First-principles data

With optB88-vdW//r2SCAN+rVV10, we obtain for the reaction [C6H5N]H* + InCp → [C6H5N]In* + CpH (InCp = (cyclopentadienyl)indium) at a full inhibitor layer of aniline (bound by aniline → C6H6N* + ½ H2; 4.5 per nm²), less one molecule per cell, on clean TiN(100) (1.78 nm² cell) (remark: not checked against measurements; its electronic state is in doubt) a ΔE‡ (from the adsorbed state) of 1.51 eV.
Calculations on the reaction FC6H4NH2* → FC6H4NH2 at a full inhibitor layer of FC6H4NH2 (bound by FC6H4NH2 + OH* → C6H5NF* + H2O; 3.3 per nm²) on amorphous HfO2 surface bearing 6.7 OH groups per nm² (1.19 nm² cell) with r2SCAN+rVV10 (remark: this method missed its lab check on layers' densities and losses; one patch of a glass that a learned potential made; the saddle may be that of another motion) yield a reaction barrier of 0.43 eV.